compound, symmetry, system, method, remark, workfunction [eV]
Y2Au, Pnma, "(010) surface, 14.7 Å film", HISS, -, 3.27
TiPt5, -, "(100) film, about 10 Å thick, with Co for the outermost Pt", vdW-DF-cx, doubtful, 3.76
trigonal AuSnAs, P3m1, "(11-20) face, 7.8-Å-thick slab", HSE, -, 4.62
tetragonal Ir4Zn5, I4/mmm, "(110) face, 11.2-Å-thick slab", HSE, -, 5.01
TiMo4S8Se2, -, "substitutional Re on the Mo site (ReMo) (site 2 of 4) in a sheet, substitution level 1/8", HSE, doubtful, 5.53
monoclinic Pd5Se2, C2/c, "(001) face, 13.6-Å-thick slab", HSE, -, 5.12
monoclinic InGeTe3, P21/m, "(010) face, 6.4-Å-thick slab", r2SCAN+D3(BJ)+SOC, -, 5.30
tetragonal Fe4Pt, I4/m, "(110) face, 9.2-Å-thick slab", GGA-PBEsol, -, 4.05
Co2Pd2Ni3, Imm2, "(110) surface, 10.4 Å film", r²SCAN, -, 4.84
tetragonal Hf3Au5, P4/mmm, "(110) face, 9.9-Å-thick slab", r²SCAN, -, 4.45
cubic Ta2VFe, Fm-3m, "(110) face, 4.3-Å-thick slab", MS0, -, 4.47
tetragonal Nb5W3, P4/mmm, "(110) face, 9.1-Å-thick slab", rev-vdW-DF2, -, 4.71
orthorhombic In3Ga2As3Sb2, Imm2, "(010) face, 6.5-Å-thick slab", r2SCAN+D3(BJ), doubtful, 4.55
tetragonal RhCo, I41/amd, "(110) face, 7.7-Å-thick slab", r²SCAN, -, 4.58
AuSb, Fm-3m, "(110) surface, 8.0 Å film", DFT-LDA, -, 5.00
hexagonal Y3MnAl3Si2, P-62m, "(10-10) face, 5.9-Å-thick slab", HSE03, not the ground state; doubtful, 3.08
tetragonal Au2AgIn, I-4m2, "(100) face, 4.1-Å-thick slab", HSEsol+SOC, doubtful, 4.29
tetragonal BaAg2Zn2, I4/mmm, "(100) face, 7.1-Å-thick slab", TM, -, 3.23
Sc2ZrN2, R-3m, "(11-20) surface, 11.2 Å film", BEEF-vdW, -, 3.26
cubic MgYScAl, F-43m, "(110) face, 10.0-Å-thick slab", DFT-LDA, -, 3.99
Sc5SiSe4, -, "(100) surface slab, t_film ≈ 9 Å, surface ∥ parent {310}_cubic", HSE, doubtful, 2.99
Sc2RuIr, Fm-3m, "(110) surface, 6.7 Å film", TM, -, 4.38
rhombohedral Ti3InS6, R-3, "(11-20) face, 5.8-Å-thick slab", rev-vdW-DF2, -, 4.74
Ti4AlSiN2, P-6m2, "(11-20) surface, 5.9 Å film", GGA-PBEsol, -, 3.50
tetragonal TaNb2, I4/mmm, "(001) face, 14.8-Å-thick slab", MS-PBEl, -, 3.51
ZrTiSe2Te2, -, "substitutional Ta on the Zr site (TaZr) in a sheet, substitution level 1/12", GGA-PBEsol, -, 4.82
tetragonal V3CoNi2, P4/mmm, "(110) face, 7.1-Å-thick slab", GGA-PBEsol, -, 4.50
Zr2Ti2C3, C2/m, "(010) surface, 6.5 Å film", r²SCAN, -, 3.09
CaNbRh2, -, "(110) film, about 9 Å thick (on the ordered crystal's own axes)", GGA-PBEsol, -, 3.64
tetragonal MoCo2Ni, I-4m2, "(100) face, 7.1-Å-thick slab", optB86b-vdW, -, 4.84
CaYCu2Ge2, P-3m1, "(11-20) surface, 8.4 Å film", HSE, -, 4.00
hexagonal Zr2Co3Al, P63/mmc, "(10-10) face, 8.7-Å-thick slab", r2SCAN+rVV10, -, 3.90